Calculated properties

B3LYP-D4/C-PCM gives the first transition state in the aqueous cleavage of the Si-N bond of Si(OSi(OH)3)(OH)2-NHSiH3 (a cluster model of nitride with silica on it) by HO2⁻ (keeping its O-O bond) (3 further explicit waters, etchant at 1 mol/L, associative path; at this point: Si-O forms) a Si-N bond distance (bond to the leaving group) of 1.714 Å, an abs(ν_imag) of 92 cm-1, an incipient Si–O bond length of 2.493 Å and an attack angle relative to the bond to the leaving group of 81 deg.

RPBE on r2SCAN+rVV10 geometries gives a shorted capacitor of polar (Pca21) Hf0.5Zr0.5O2 (001) between O-ended IrO2(100) electrodes (8 cation planes thick, ordered alloy, rutile IrO2 strained to fit the film, abrupt single-domain model, polarization counted from cubic fluorite, with 1/2 N added for each outermost cation at its top interface, polarized toward the top interface) (remark: not checked against measurements; the reference film became distorted at an interface) an n-type Schottky barrier shift at the top interface with respect to the stoichiometric case of 0.89 eV.

r2SCAN+rVV10 predicts that a parallel bilayer of GaSe midway between AbbA BccB and AbbA CaaC stacking (at -4% biaxial strain, sites lettered from the bottom, anions in capitals) (remark: not checked against measurements) has an E_rel (reference: AbbA BccB stacking) of 10.94 meV per unit cell and an interlayer separation measured between the facing planes of atoms of 3.463 Å.

LDA on r2SCAN+rVV10 geometries predicts that an unsupported 10-cation-layer slab model of the (10-10) surface of α-Ga2O3 (corundum, R-3c) (top and bottom surfaces each with 7 H2O added per 67 Å², Miller indices of the 5.0 × 5.0 × 13.4 Å cell) (remark: the same calculation in r2SCAN+rVV10 missed its lab check) has a surface energy per unit area (mean of both faces, relative to the crystal and free H2O at 0 K) of -1.0 J m⁻² and a total-energy change on adsorption per H2O added to the pristine slab (negative if stabilizing) of -1.735 eV.

r2SCAN ΔSCF on HSE06 geometries predicts that a Si atom (bonded to 4 O at 1.62 to 1.64 Å; 5.4 Å from the defect's centre; 4.0 Å into the amorphous SiO2 from the other interface) at interstitial H (charge +1; 4.7 Å into the amorphous SiO2 from the interface) in a stack of SiO2/Si(001) at 1.5% biaxial tensile strain (remark: atoms' shifts narrowly missed their lab check; one small model of the interface; the frozen core made Si's shifts 12% too large in test molecules) has a change in the same atom's Si 2p binding energy on introducing the defect of 0.52 eV.

r²SCAN gives Mo interstitial in a-Ge2As3Se5 (defect charge +3, energetically preferred site of each cell, arithmetic mean over cells) (remark: a learned potential made the glass; the guest binds to a flaw of the glass in some cells) a Bader charge on the Mo atom of 1.08 e and a net magnetic moment (spin) of 2 μ_B.

transition-state theory on RPBE with r2SCAN+rVV10's prefactor predicts that a single Zr adatom at an A step (with a square microfacet) of Os(0001) (remark: the same calculation in r2SCAN+rVV10 missed its lab check on barriers; the prefactor is assumed, and may be tenfold off) has a frequency per pathway of exchange descent at the step edge at 25 °C of 0.00062 s⁻¹, a frequency per pathway of exchange descent at the step edge at 100 °C of 0.86 s⁻¹, a frequency per pathway of exchange descent at the step edge at 250 °C of 3200 s⁻¹ and a frequency per pathway of exchange descent at the step edge at 400 °C of 310000 s⁻¹.

DD-r2SCAN gives O on F's site in CaF2 in Fm-3m (net spin 0 μB at charge +1 and 1 μB at charge 0) (remark: a lower electronic state was found; one vibration describes it poorly; such values missed their lab check) a S_HR in charge state +1, from the geometry of charge state 0 of 53, a ħω_eff, charge state q = +1, along the +1/0 configuration coordinate of 78 meV, a S_HR in charge state 0, from the geometry of charge state +1 of 200, a ħω_eff, charge state q = 0, along the +1/0 configuration coordinate of 32 meV and a free-to-bound emission linewidth at 0 K (electron capture in charge state +1) of 1.47 eV.

transition-state theory on RPBE//r2SCAN+rVV10 gives the etch step *RuO + *Cl → RuOCl(g) (the Ru is an adatom, and takes Cl from the terrace) on Ru(10-10) with a terrace Cl coverage of 1.1 nm⁻² (0.92 nm² supercell) (remark: not checked against measurements; its electronic state is in doubt; r2SCAN+rVV10's magnetism here may be an artefact; the products lie above the transition state; the saddle may be that of another motion) a log10 k for crossing the barrier at 25 °C (k in s⁻¹) of 5.7, a log10 k for crossing the barrier at 250 °C (k in s⁻¹) of 8.7 and a log10 k for crossing the barrier at 600 °C (k in s⁻¹) of 10.3.

rev-vdW-DF2 gives the elementary step Zn(C2H5)(dmap)* → Zn(C2H5)* + dmap* over the Ni(111) slab (dmap: 1-dimethylamino-2-propoxide) (remark: this method missed its lab check) a transition-state energy relative to the adsorbed reactant of 0.23 eV and an energy of the activated complex relative to the reactant in the gas phase of -2.08 eV.

r²SCAN gives the antipolar Pbca phase of Hf0.5Zr0.5O2 with Sr substituted on 3.12% of the cation sites and 1.56% of the O sites vacant for charge compensation (epitaxially strained to the (111) plane of the polar phase at -3% biaxial strain, in its own lowest-energy orientation, single Zr16Hf15SrO63 SQS) (remark: not checked against measurements) a ΔE relative to the polar Pca2_1 film of -27.1 meV per formula unit.

HSE06 predicts that a substitutional F impurity at the O site next to a substitutional Y impurity at the Hf site (F_O–Y_Hf) in hafnium zirconium oxide HfZrO4 in Pc, #7 (polar orthorhombic phase, Hf and Zr in alternate (001) planes, charge -1, spin 1/2, on the O site with 1 Hf and 2 Zr at a mean 2.11 Å, about C1 symmetry, nucleus: Y with 7 O at 2.15 to 3.00 Å and 1 F at 2.32 Å, part of the defect, 3.9 Å from the atom with the most spin) (remark: this charge is never the stable one) has an integrated spin magnetization in the atom's Voronoi volume of 0.001 electrons and an atomic d spin population ρ_d (PAW sphere) of 0.001 electrons.

rev-vdW-DF2 predicts that the reaction ScCp2Cl* → Sc(cyclo[CCHCHCHCH])CpCl* + H* on Al/Sc-terminated Al3Sc(111) precovered with 5.4 C2H5 per nm² (2.03 nm² cell) (remark: this method missed its lab check on clean surfaces' barriers; the barrier may be too high, as the path starts above the reactants' lowest state; it binds differently on the clean surface) has a transition-state energy relative to that on the clean surface, both referenced to the gas phase of 2.19 eV.

RPBE on rescaled r2SCAN geometries predicts that interstitial C in TaN in P-62m (most stable site, C taken from diamond) (remark: not checked against measurements; the lowest interstitial has a host atom off its site, which may take a high barrier to reach; in the undisturbed crystal it would dissolve less, bind to vacancies much more strongly and perhaps move faster) has a solution energy without ZPE correction of 1.84 eV.

harmonic transition-state theory on optB88-vdW//rev-vdW-DF2 gives the elementary step N2* → 2N* on Rh(211) in the presence of 9.4 NH* per nm² (supercell area of 1.07 nm²) (remark: the same calculation in rev-vdW-DF2 missed its lab check on clean surfaces' barriers; the barrier may be too high, as the path starts above the reactants' lowest state; the layer rearranges into a higher form than its reference, and a lower one may exist) a base-10 logarithm of the forward reaction rate constant in s⁻¹ at 200 °C of -19.1, a base-10 logarithm of the forward reaction rate constant in s⁻¹ at 300 °C of -13.8, a base-10 logarithm of the forward reaction rate constant in s⁻¹ at 400 °C of -10.1 and a log10 of the reactive sticking coefficient at 300 °C, neglecting site blocking by the layer of -26.6.

rev-vdW-DF2 predicts that Mo(C6H6)2 on Si-terminated tetragonal MoSi2(112) with 19.4 preadsorbed Mo atoms per nm² (supercell area of 1.65 nm²) (remark: this method missed its lab check on clean surfaces; the surface itself rearranges; an adsorbed state may be short-lived) has an E_ads (negative if bound) of -6.56 eV.

r2SCAN+rVV10 gives a surface Hf atom (bonded to 6 O, and to As of the adsorbate; 1.1 Å below the adsorbate-free surface's top heavy atom) beside intact adsorbed AsH3 on clean monoclinic HfO2(-111) slab (adsorbed at a surface density of 0.76 × 10¹⁴ per cm²) a smallest bond length d(Hf–O) of 2.05 Å, a Hf-O bond length (max) of 2.26 Å and a length of the Hf-As bond to the adsorbed species of 2.97 Å.

r2SCAN+rVV10 predicts that Ge(111), with one H on each top Ge atom, after adsorbing 3.2 HCl per nm² (1.25 nm² cell) (remark: a rebuilt layer, which a real surface needn't reach; this method missed its lab check on level shifts) has a valence-band maximum (VBM) of the upper half-slab on the absolute vacuum scale of -5.11 eV and a lowest unoccupied eigenvalue of the upper half of the slab, aligned to the vacuum level of -4.18 eV.

r2SCAN-D4/SMD//B3LYP-D4 predicts that cleavage of Si-O in Si(CH2OH)(OH)2-OSiH3 by HF in water, Si(CH2OH)(OH)2-OSiH3 being a cluster model of either a low-k film or a silane monolayer (3 additional explicit water molecules, 1 M etchant, associative mechanism) (remark: this method missed its lab check) has a Gibbs free energy of the product complex relative to the separated reactants at 25 °C of 6.4 kJ/mol.

rev-vdW-DF2 predicts that the reaction NiCl* + H* → Ni* + HCl* on Al-terminated NiAl(100) (remark: this method missed its lab check; freeing the products takes more than this barrier; the path's real top is probably higher; only an estimate, as no saddle converged; a reactant or product has no intact minimum) has an E_TS − E_IS, with the reactants adsorbed separately as the initial state of 2.27 eV.

G0W0@ωB97X-D3(BJ)//ωB97X-D3(BJ) gives gaseous GaHCl (name: chlorohydridogallium) (remark: not checked against measurements) a binding energy of occupied level 1, counted from the highest, with levels of like energy grouped of 8.7 eV, a binding energy of occupied level 2, counted from the highest, with levels of like energy grouped of 11.5 eV, a binding energy of occupied level 3, counted from the highest, with levels of like energy grouped of 11.8 eV, a binding energy of occupied level 4, counted from the highest, with levels of like energy grouped of 12.0 eV, a binding energy of occupied level 5, counted from the highest, with levels of like energy grouped of 12.7 eV and a binding energy of occupied level 6, counted from the highest, with levels of like energy grouped of 14.9 eV.

r2SCAN+rVV10 gives the reaction SiH4(g) + H* → SiH3* + H2(g) (exchange with a surface group; the molecule's H atom bonds to the surface group's H atom, and the rest of the molecule stays on the surface) at a surface N atom on InN (000-1) face covered with adsorbed hydrogen (H-covered to 0.75 monolayer, 1.30 nm² periodic surface cell) a zero-point energy correction to the activation energy from the adsorbed state of -0.16 eV, a change in the transition-state energy on including ZPE, versus separated reactants of -0.13 eV, a ZPE correction to the adsorption energy of the unreacted adsorbed state of 0.03 eV and a zero-point vibrational energy (ZPVE) correction to the reaction energy between separated reactants and separated products of -0.17 eV.

rev-vdW-DF2 predicts that a 5-layer stack of BN in Ab Ca Ab Bc Ca stacking (sites labeled bottom to top, uppercase for anions and lowercase for cations) (remark: not checked against measurements; this method probably binds layers somewhat too strongly) has an interlayer adhesion energy per interface of 21.32 meV Å⁻².

rev-vdW-DF2 predicts that SiH3N(C(CH3)(NCH(CH3)2))(CH(CH3)2)(ads) on CoSi2(110) with Co/Si surface termination (remark: a lower, chelated state may have been missed; some starts fell apart, so it may be short-lived) has an adsorption zero-point energy difference, adsorbed minus free state of 0.01 eV, a q_ads (Bader) of -0.73 e and a change in work function due to adsorption of one adsorbate per 1.62 nm² of -1.03 eV.

DD-PBE0 on r2SCAN+rVV10 geometries gives the 8-formula-unit BaZrO3 perovskite supercell with 1 C substituted for Zr (SG R3m, σ_ij = 0) (remark: not checked against measurements; its symmetry isn't settled) a calculated E_gap of 5.4 eV.

LAK on r2SCAN geometries gives a Ga atom (bonded to 4 O at 1.81 to 1.90 Å) (the 3rd highest in coupling of 3 such) in amorphous oxide with a metal composition of In:Ga:Zn = 1:4:1 (sample 6, generated by quenching, no defect introduced) (remark: such values missed their lab check; a learned potential made the glass; the sign means little, as η is near 1) a nuclear quadrupole coupling constant C_Q of ⁷¹Ga of -16.7 MHz.

DD-PBE0 predicts that an O vacancy in amorphous In-Sn oxide (In:Sn = 5:1) (mean over sites, Fermi level at the conduction band minimum, against ½O2) (remark: a learned potential made the glass; not checked against measurements; some of its traps are shallow in r2SCAN, and may ionise in a larger cell; at some sites another trap is over 1 eV lower) has an energy required to form the defect in charge state 0 of 3.31 eV.

PBEsol on r2SCAN geometries gives Mg on Ru's site in amorphous Ru50Zr50 (mean over sites) (remark: the same calculation in r2SCAN missed its lab check; a learned potential made the glass; some hops end in hardly any well; some hops differ from the host atom's; sites were chosen for an easy hop of the host's atom) a ΔQ relative to Ru self-diffusion (ΔE_m − E_b, vacancy mechanism, E_b > 0 for attraction) of -0.24 eV.

HSE06-D3(BJ)//r2SCAN+rVV10 predicts that the reaction Zr* + 4 F* + N2H4(g) → Zr vacancy + ZrF4(N2H4)(g) at a top Zr atom (originally bonded to 6 F) on β-phase ZrF4(100) (1.54 nm² supercell) (remark: not checked against measurements) has an overall reaction energy per atom removed of 2.07 eV.

RPBE-D3//r2SCAN+rVV10 predicts that C2H6 on a fluorinated bixbyite In2O3(111) slab with 3.4 F in bridging sites per nm² (molecular adsorption, coverage 0.56 nm⁻²) (remark: not checked against measurements) has an adsorption energy E_ads (negative = exothermic) of -0.32 eV.

PBEsol on HSE06 geometries gives a substitutional Ge impurity at the Zr site next to a substitutional La impurity at the Zr site (Ge_Zr–La_Zr) in monoclinic ZrO2 (charge 0, spin 1/2, about C1 symmetry, nucleus: Zr with 7 O at 2.06 to 2.21 Å, 2.18 Å from the atom with the most spin) (remark: a lower, rearranged state exists; the isotropic part is numerically unsure by about 3 MHz; the isotropic part lacks core polarization) an isotropic component of the ⁹¹Zr hyperfine tensor of 5.59 MHz.

HSE06 on r2SCAN geometries gives a Zn atom (bonded to 4 O; 3.86 Å from the defect) at an O vacancy holding one H (charge +1; as H on metal; the missing O was bonded to 1 Ga and 2 Zn; nearest metals Zn at 1.7 Å, Zn at 1.9 Å, Ga at 2.4 Å, Zn at 2.8 Å and Zn at 2.8 Å) in Ga-Zn-O in the amorphous phase (Ga:Zn at. ratio 1:5) (remark: such values missed their lab check; a learned potential made the glass) a QCC C_Q for Zn-67 of 13.7 MHz.